{"compound": "P-31m SrSb2O6(10-12) on P21/c TaON(100)", "method": "r2SCAN+rVV10 with HSE06 band edges", "valence offset (film less substrate) [eV]": -1.62, "conduction offset (film less substrate) [eV]": 0.155}
{"compound": "I4/mmm Ba2ZrO4(001) on Fdd2 Sr3P4(010), fit 2", "method": "r2SCAN+rVV10 with HSE06 band edges", "valence offset (film less substrate) [eV]": -1.86, "conduction offset (film less substrate) [eV]": 1.25}
{"compound": "tetragonal InGaSb2(100) [zincblende (110)]/perovskite YScO3(100)", "method": "r2SCAN+rVV10 with HSE06 band edges", "valence offset (film less substrate) [eV]": 3.38, "conduction offset (film less substrate) [eV]": -2.81}
{"compound": "cubic SrTiO3(100)/cubic CdSe(100)", "method": "r2SCAN+rVV10 with HSE06 band edges", "valence offset (film less substrate) [eV]": -0.696, "conduction offset (film less substrate) [eV]": 1.25}